Fe2B (I4/mcm): theory against experiment

Band gap. Measurements give 0 eV (a metal, no gap). Calculations give 0.00 eV with rSCAN, 0.00 eV with PBEsol+SOC, 0.00 eV with GGA-PBEsol, 0.00 eV with revPBE, 0.00 eV with DFT-LDA, 0.00 eV with GGA-PBE, 0.00 eV with HSE, 0.00 eV with r²SCAN, 0.00 eV with TM, 0.00 eV with r2SCAN+rVV10, 0.00 eV with v2-sregTM, 0.00 eV with LAK, 0.00 eV with MVS and 0.00 eV with WC.

Net moment. Measurements give 1.27 μB (saturation moment per atom, extrapolated to 0 K) and 1.28 μB (saturation moment per atom, Al2Cu type, bulk magnetic measurements). Calculations give 1.559 μB/atom with rSCAN, 1.286 μB/atom with v2-sregTM, 1.044 μB/atom with DFT-LDA, 1.643 μB/atom with HSE, 1.092 μB/atom with revPBE, 1.544 μB/atom with MVS, 1.232 μB/atom with GGA-PBE, 1.562 μB/atom with LAK, 1.094 μB/atom with PBEsol+SOC, 1.533 μB/atom with r2SCAN+rVV10, 1.476 μB/atom with r²SCAN, 1.089 μB/atom with GGA-PBEsol, 1.062 μB/atom with WC and 1.255 μB/atom with TM.

Lattice constant c. Measurements give 4.248 Å (CuAl2 type). Calculations give 4.043 Å with DFT-LDA and 4.157 Å with GGA-PBEsol.